Simulation summary

r2SCAN+rVV10 with HSE06 band edges predicts that As_{Mo} in 3R-MoS2 (space group R3m) (remark: this method missed its lab check) has an acceptor level (0/-) above Ev of 0.30 eV and an acceptor level (0/-) below Ec of 1.13 eV.
DFT-r2SCAN gives a-In-Ga-O (In:Ga = 1:1) containing an O_i defect (at a site where it rests at charge 0 as a peroxide ion, with O bonded to Ga at 1.95 Å, and O bonded to Ga at 1.92 Å, Ga at 1.96 Å) (remark: a learned potential made the glass; not checked against measurements, and a related check on crystals missed; one site in one model) a transition level (0/2-) above Ev of 0.87 eV.
DFT-r2SCAN predicts that the (H_{i} + S_{Si}) complex in diamond cubic Si (space group Fd-3m) (net spin 0 μB at charge +1 and 1 μB at charge 0) (remark: depends on the cell's size; this method missed its lab check) has a donor level (+/0) above Ev of 0.75 eV and a donor level (+/0) below Ec of 0.02 eV.
DFT-HSE06 gives the V_Se–V_Se vacancy pair (adjacent sites, same plane) in free-standing puckered ML SnSe (remark: one charge is never the lowest in HSE06 (negative U); such values missed their lab check) an acceptor level (0/-) above Ev of 1.21 eV, an acceptor level (0/-) below Ec of 0.39 eV and a (0/-1) transition level referenced to vacuum of -3.56 eV.
DFT-HSE06 gives Ta_{Al} in wurtzite AlN (space group P63mc) (remark: spin-orbit coupling matters here, and is left out; less sure for a partly filled d or f shell; the host's gap may be too narrow) a double donor level (2+/+) above Ev of 3.34 eV, a double donor level (2+/+) below Ec of 2.26 eV, a donor level (+/0) above Ev of 4.03 eV, a donor level (+/0) below Ec of 1.57 eV, an acceptor level (0/-) above Ev of 5.23 eV and an acceptor level (0/-) below Ec of 0.37 eV.
r2SCAN with HSE06 band edges + a hydrogenic model with r2SCAN's band mass gives Zn_{i} in anatase (TiO2) (remark: a lower state may be missing; the host's gap is unsure) a double donor level (2+/+) above Ev of 3.62 eV, a double donor level (2+/+) below Ec of 0.02 eV, a donor level (+/0) above Ev of 3.63 eV and a donor level (+/0) below Ec of 0.00 eV.
DFT-HSE06 gives Mn_{Si} in zincblende SiC (remark: less sure for a partly filled d or f shell; a charge may not be stable; this method missed its lab check) a double acceptor level (-/2-) above Ev of 2.14 eV and a double acceptor level (-/2-) below Ec of 0.09 eV.
HISS predicts that Ru_{Al} in sapphire (Al2O3) (net spin 1 μB at charge 0 and 0 μB at charge -1) (remark: this method missed its lab check) has an acceptor level (0/-) above Ev of 4.93 eV and an acceptor level (0/-) below Ec of 4.52 eV.
G0W0@r2SCAN + r2SCAN relaxation energies gives interstitial Ti in GaAl7N8 (space group Cm) (an ordered alloy) (remark: a lower state may be missing; less sure for a partly filled d or f shell; an unsure finite-size correction; the host's gap may be too narrow; not converged with the cell's size; not checked against measurements) a transition level (4+/3+) above Ev of 1.23 eV.
DD-RSH-CAM + a hydrogenic model with r2SCAN's band mass predicts that Hf on Ga's site in wurtzite GaN (space group P63mc) (remark: spin-orbit coupling matters here, and is left out; less sure for a partly filled d or f shell; this method missed its lab check) has a donor level (+/0) above Ev of 3.61 eV and a donor level (+/0) below Ec of 0.03 eV.
DD-r2SCAN gives a vacancy of O next to interstitial H in monoclinic HfO2 (space group P21/c) (in its lowest form at each charge) (remark: not checked against measurements) a double acceptor level (-/2-) above Ev of 5.95 eV, a pressure dependence of the (-1/-2) level above EV, d(ET − EV)/dP of 17 meV/GPa and a d(EC − ET)/dp, -1/-2 level of -9 meV/GPa.
DFT-r2SCAN gives the (V_{O} + N_{O}) complex in rutile GeO2 (space group P42/mnm) (in its lowest form at each charge) (remark: its two charges lie on unlike sites or axes; not checked against measurements) a transition level (+/-) above Ev of 2.16 eV, a pressure dependence of the (+1/-1) level above EV, d(ET − EV)/dP of 3 meV/GPa and a d(EC − ET)/dp, +1/-1 level of 48 meV/GPa.
r2SCAN+rVV10 with HSE06 band edges gives Zn_{Ge} in cristobalite-like GeSe2 (space group I-42d) a transition level (0/2-) above Ev of 0.96 eV and a transition level (0/2-) below Ec of 1.42 eV.
r2SCAN with HSE06 band edges gives B_{i} in zincblende CdS (remark: a lower state may be missing) a donor level (+/0) above Ev of 2.05 eV and a donor level (+/0) below Ec of 0.06 eV.
DFT-HSE06 gives In_{Al} in Al3YN4 (space group Cm) (an ordered alloy, on the 2a site with 4 N neighbours at a mean 1.96 Å) (remark: a charge may not be stable; a lower state may be missing; the host's gap may be too narrow) a transition level (0/2-) above Ev of 3.59 eV and a transition level (0/2-) below Ec of 0.15 eV.
DFT-r2SCAN gives amorphous TiO2 with one added Cu atom (mean over cells' lowest sites) (remark: not checked against measurements; a learned potential made the glass) a double donor level (2+/+) above Ev of 1.86 eV.